First-principles data

r2SCAN+rVV10 with HSE06 band edges predicts that P-4m2 HgCdTe2(100) [zincblende (110)] on Cc Cu2GeSe3(010) has a VBO (HgCdTe₂ − Cu₂GeSe₃) of -0.240 eV and a CBO (HgCdTe₂ − Cu₂GeSe₃) of -0.291 eV.
r2SCAN+rVV10 with HSE06 band edges gives a film of SrIn₂P₂(101̄0) on Ca₂PI(101̄4) a VBO (SrIn₂P₂ − Ca₂PI) of 2.10 eV and a CBO (SrIn₂P₂ − Ca₂PI) of 0.775 eV.
r2SCAN+rVV10 with HSE06 band edges predicts that a film of SrP(101̄0) on monoclinic BiVO₄(110), coincidence cell 2 has a VBO (SrP − BiVO₄) of 2.22 eV and a CBO (SrP − BiVO₄) of 0.215 eV.
r2SCAN+rVV10 with HSE06 band edges gives a film of BaBiO₃(201̄) on Tm₂O₂S(0001) (remark: 4f levels left out) a VBO (BaBiO₃ − Tm₂O₂S) of 0.0834 eV and a CBO (BaBiO₃ − Tm₂O₂S) of -3.46 eV.